First-principles data

Task: estimate the r²SCAN result for rhombohedral AgAu2La4Pd in R-3m.
Answer: mean Bader basin volume (La) 23.1 Å³, mean Bader basin volume (Pd) 28.8 Å³, mean Bader basin volume (Ag) 27.8 Å³ and mean Bader basin volume (Au) 31.4 Å³

Q: What does r²SCAN give for CaRh3P2 in C2/m?
A: The mean Bader basin volume (Ca) is 12.1 Å³, the mean Bader basin volume (Rh) is 16.5 Å³ and the mean Bader basin volume (P) is 15.4 Å³.

Q: What does r²SCAN+rVV10 give for Bi8Se7 in P-3m1?
A: The mean Bader basin volume (Bi) is 29.0 Å³ and the mean Bader basin volume (Se) is 31.8 Å³.

Q: What does r²SCAN give for orthorhombic NbTi4Zn3 in Pmmm?
A: The mean Bader basin volume (Ti) is 12.3 Å³, the mean Bader basin volume (Nb) is 21.6 Å³ and the mean Bader basin volume (Zn) is 18.9 Å³.

Task: estimate the r²SCAN+rVV10 result for rhombohedral HgK2Na2Sb2 in R-3m.
Answer: mean Bader basin volume (K) 25.5 Å³, mean Bader basin volume (Na) 13.7 Å³, mean Bader basin volume (Hg) 51.9 Å³ and mean Bader basin volume (Sb) 67.3 Å³

Q: What does r²SCAN give for tetragonal Pd4ScSn3Sr2 in P-4m2?
A: The mean Bader basin volume (Sr) is 19.7 Å³, the mean Bader basin volume (Sc) is 13.3 Å³, the mean Bader basin volume (Pd) is 25.8 Å³ and the mean Bader basin volume (Sn) is 25.3 Å³.

Q: What does r²SCAN give for MgRu6Ga5 in Immm?
A: The mean Bader basin volume (Mg) is 4.8 Å³, the mean Bader basin volume (Ru) is 17.2 Å³ and the mean Bader basin volume (Ga) is 11.4 Å³.

Q: What does r²SCAN+U+rVV10 give for Mg2CoCl6 in P-31m?
A: The mean Bader basin volume (Mg) is 5.4 Å³, the mean Bader basin volume (Co) is 10.5 Å³ and the mean Bader basin volume (Cl) is 28.9 Å³.

Task: estimate the r²SCAN result for orthorhombic AuGe3La4 in Pmm2.
Answer: mean Bader basin volume (La) 25.1 Å³, mean Bader basin volume (Au) 31.6 Å³ and mean Bader basin volume (Ge) 29.4 Å³

Q: What does r²SCAN+rVV10 give for rhombohedral Ba8Bi3Br4Sb in R-3m?
A: The mean Bader basin volume (Ba) is 31.6 Å³, the mean Bader basin volume (Bi) is 61.0 Å³, the mean Bader basin volume (Sb) is 59.4 Å³ and the mean Bader basin volume (Br) is 44.8 Å³.

Q: What does r²SCAN give for monoclinic AuCuO2 in C2/m?
A: The mean Bader basin volume (Cu) is 8.9 Å³, the mean Bader basin volume (Au) is 19.7 Å³ and the mean Bader basin volume (O) is 11.1 Å³.

Q: What does r²SCAN+rVV10 give for Ba2Ca2Sb2S in I4/mmm?
A: The mean Bader basin volume (Ba) is 32.3 Å³, the mean Bader basin volume (Ca) is 14.6 Å³, the mean Bader basin volume (Sb) is 60.9 Å³ and the mean Bader basin volume (S) is 28.9 Å³.

Q: What does r²SCAN give for monoclinic La3RhSi3 in C2/m?
A: The mean Bader basin volume (La) is 24.3 Å³, the mean Bader basin volume (Rh) is 22.9 Å³ and the mean Bader basin volume (Si) is 23.7 Å³.

Task: estimate the r²SCAN+U result for orthorhombic F9K5Np in Cmc21.
Answer: mean Bader basin volume (K) 18.9 Å³, mean Bader basin volume (Np) 15.2 Å³ and mean Bader basin volume (F) 15.9 Å³

Task: estimate the r²SCAN result for Heusler DyInPd2.
Answer: mean Bader basin volume (Dy) 15.2 Å³, mean Bader basin volume (Pd) 21.1 Å³ and mean Bader basin volume (In) 19.0 Å³

Q: What does r²SCAN give for monoclinic Na5P4SrTa in Cc?
A: The mean Bader basin volume (Na) is 10.8 Å³, the mean Bader basin volume (Sr) is 20.0 Å³, the mean Bader basin volume (Ta) is 16.3 Å³ and the mean Bader basin volume (P) is 45.4 Å³.